Simulation summary

PBEsol+DMFT gives monoclinic IrNi₃Co₄ (P2/m) a calculated band-gap energy of 0.00 eV. WC predicts that P2Ir2O7 (Fd-3m) has a calculated band-gap energy of 0.00 eV.